DFT results

formula, space group, theory, Voigt–Reuss–Hill shear modulus [GPa], aggregate Young's modulus Y (VRH) [GPa], elastic stiffness c11 [GPa], elastic stiffness c12 [GPa], elastic stiffness c13 [GPa], elastic stiffness c33 [GPa]
MoFe2Pt3, P4/mmm, MACE-MPA-0 (machine-learned potential), 108.7, 281.9, 426.8, 123.1, 165.2, 321.9